YBiIrSe5 (P2_1/m) by r2SCAN+rVV10 -> mass per unit volume 7.19 g/cm³, energy relative to competing phases 60 meV atom⁻¹, atomization energy per atom 4.42 eV per atom, DOS at the Fermi level 0.05 per eV per atom
Er2TiS5 (P2_1/m) by r2SCAN+rVV10 -> mass per unit volume 5.37 g/cm³, energy relative to competing phases 100 meV atom⁻¹
Hg5GaP2O (P-1) by r2SCAN+rVV10 -> mass per unit volume 9.16 g/cm³, energy relative to competing phases 81 meV atom⁻¹, atomization energy per atom 2.25 eV per atom, DOS at the Fermi level 0.15 per eV per atom
ZnBe2Se3 (C2) by r2SCAN+rVV10 -> mass per unit volume 4.74 g/cm³, energy relative to competing phases 13 meV atom⁻¹, atomization energy per atom 3.82 eV per atom
ZrF4 (C2/m), spin-paired calculation by r2SCAN+rVV10 -> mass per unit volume 4.84 g/cm³, atomization energy per atom 5.92 eV per atom [experimental value: ZrF4 (C2/c): cohesive energy 5.85 eV per atom (heats of formation); ZrF4 (monoclinic, C2/c): density 4.54 g/cm³]
Sr3Y2Sb4 (C2/c) by DFT (r2SCAN) -> mass per unit volume 5.25 g/cm³, energy relative to competing phases -2 meV atom⁻¹, atomization energy per atom 3.97 eV per atom
Bi3OS2I3 (P31m) by r2SCAN+rVV10 -> mass per unit volume 6.42 g/cm³, energy relative to competing phases 155 meV atom⁻¹, atomization energy per atom 2.85 eV per atom
GaSiO2 (P-6m2) by DFT (r2SCAN) -> mass per unit volume 2.95 g/cm³, energy relative to competing phases 160 meV atom⁻¹, atomization energy per atom 5.40 eV per atom, DOS at the Fermi level 0.14 per eV per atom
Mn2PdGa8 (P4/mmm) by DFT (r2SCAN) -> mass per unit volume 6.90 g/cm³, energy relative to competing phases 26 meV atom⁻¹, atomization energy per atom 3.24 eV per atom, DOS at the Fermi level 0.26 per eV per atom
ZnPd2SiO5 (P222_1) by DFT (r2SCAN) -> mass per unit volume 5.78 g/cm³, energy relative to competing phases 55 meV atom⁻¹, atomization energy per atom 4.76 eV per atom
Fr4MnCl6 (I4/mmm) by r2SCAN+U+rVV10 -> mass per unit volume 4.75 g/cm³, energy relative to competing phases 21 meV atom⁻¹
InSi6 (Cmmm) by DFT (r2SCAN) -> mass per unit volume 3.18 g/cm³, energy relative to competing phases 22 meV atom⁻¹, atomization energy per atom 4.32 eV per atom, DOS at the Fermi level 0.08 per eV per atom
W3O4Se2 (P6_3/m) by r2SCAN+rVV10 -> mass per unit volume 9.28 g/cm³, atomization energy per atom 6.24 eV per atom
Mn3CoP3 (Pnma) by r2SCAN+rVV10 -> mass per unit volume 5.91 g/cm³, atomization energy per atom 4.24 eV per atom, DOS at the Fermi level 0.497 per eV per atom
Cu4O (Pmma) by DFT (r2SCAN) -> mass per unit volume 7.69 g/cm³, energy relative to competing phases 108 meV atom⁻¹, atomization energy per atom 3.88 eV per atom, DOS at the Fermi level 0.17 per eV per atom
BaSrZrO4 (P-1) by DFT (r2SCAN) -> mass per unit volume 5.60 g/cm³, energy relative to competing phases 31 meV atom⁻¹, atomization energy per atom 6.37 eV per atom
Sn(OH)Br (P4_2/nmc) by r2SCAN+rVV10 -> mass per unit volume 4.00 g/cm³, energy relative to competing phases 35 meV atom⁻¹, atomization energy per atom 3.58 eV per atom
Ba6Cu2Nb5O21 (P2/m) by DFT (r2SCAN) -> mass per unit volume 6.20 g/cm³, atomization energy per atom 6.11 eV per atom
NiTi2NbN5 (C2/m) by DFT (r2SCAN) -> mass per unit volume 6.03 g/cm³, energy relative to competing phases 101 meV atom⁻¹, atomization energy per atom 6.04 eV per atom, DOS at the Fermi level 0.20 per eV per atom
BaPbSn (P6_3mc) by r2SCAN+rVV10 -> mass per unit volume 6.82 g/cm³, energy relative to competing phases 32 meV atom⁻¹, atomization energy per atom 3.58 eV per atom
BiGeNbSe6 (P-31m) by r2SCAN+rVV10 -> mass per unit volume 5.53 g/cm³, energy relative to competing phases 187 meV atom⁻¹, atomization energy per atom 3.67 eV per atom, DOS at the Fermi level 0.40 per eV per atom
Ca6MnBi3N2 (I4/mmm) by r2SCAN+rVV10 -> mass per unit volume 5.47 g/cm³, energy relative to competing phases 30 meV atom⁻¹, atomization energy per atom 3.90 eV per atom, DOS at the Fermi level 0.18 per eV per atom
Li15PdTe8 (F-43m) by DFT (r2SCAN) -> mass per unit volume 3.75 g/cm³, energy relative to competing phases 54 meV atom⁻¹, atomization energy per atom 3.00 eV per atom, DOS at the Fermi level 0.26 per eV per atom
Ho4Ga2AlSi2 (Cmcm) by DFT (r2SCAN) -> mass per unit volume 7.51 g/cm³, energy relative to competing phases 37 meV atom⁻¹, DOS at the Fermi level 0.45 per eV per atom
ScBeCH (P6_3mc) by DFT (r2SCAN) -> mass per unit volume 3.12 g/cm³, energy relative to competing phases 35 meV atom⁻¹, atomization energy per atom 4.98 eV per atom, DOS at the Fermi level 0.04 per eV per atom
Mg2MnRuN4 (P1) by DFT (r2SCAN) -> mass per unit volume 5.77 g/cm³, energy relative to competing phases 50 meV atom⁻¹, atomization energy per atom 4.58 eV per atom
Ga2SnTe (I-42d) by r2SCAN+rVV10 -> mass per unit volume 5.43 g/cm³, energy relative to competing phases 41 meV atom⁻¹, atomization energy per atom 3.18 eV per atom
Sr3SnO4 (R3m) by DFT (r2SCAN) -> mass per unit volume 5.36 g/cm³, energy relative to competing phases 54 meV atom⁻¹, atomization energy per atom 5.09 eV per atom
Si2Te3 (C2/c) by DFT (r2SCAN) -> mass per unit volume 4.11 g/cm³, energy relative to competing phases 9 meV atom⁻¹, atomization energy per atom 3.34 eV per atom [experimental value: Si2Te3 (hexagonal, P-31c): density 4.5 g/cm³]
YNiBO4 (P2_1/m) by r2SCAN+U -> mass per unit volume 5.16 g/cm³, energy relative to competing phases 99 meV atom⁻¹
BaMgMoO5 (P-1) by DFT (r2SCAN) -> mass per unit volume 4.29 g/cm³, energy relative to competing phases 168 meV atom⁻¹, atomization energy per atom 5.59 eV per atom
Au2GeMoO6 (P21/m) by DFT (r2SCAN) -> mass per unit volume 7.77 g/cm³, energy relative to competing phases 130 meV atom⁻¹, atomization energy per atom 4.61 eV per atom